Ba2Cu6P5 (space group I4/mmm), (001) surface by r²SCAN -> surface energy 0.72 J m-2
Ir2ScSi2 (space group #139), (103) face by r²SCAN -> surface energy 1.89 J m-2
BiTl2SbTe4 (space group #10), (111) face by r2SCAN+rVV10 -> surface energy 0.31 J m-2
Zr2MnFe3 (space group R-3m), (10-11) surface by r²SCAN -> surface energy 2.27 J m-2
AgSn2Te3 (space group Immm), (101) surface by r²SCAN -> surface energy 0.32 J m-2
CaLiAs (space group #62), (100) face by r²SCAN -> surface energy 0.89 J m-2
L10 PdMn (space group #123), (212) face by r²SCAN -> surface energy 1.85 J m-2
Mg2SrSb2 (space group #164), (0001) face by r²SCAN -> surface energy 0.56 J m-2
GaCr2 (space group #139), (105) face by r²SCAN -> surface energy 1.90 J m-2
Sr3B2S6 (space group #15), (112) face by r²SCAN -> surface energy 0.41 J m-2
Re2C (space group #194), (10-12) face by r²SCAN -> surface energy 3.99 J m-2
Y4Ni2Zn3 (space group P2/m), (012) surface, no spin by r²SCAN -> surface energy 1.15 J m-2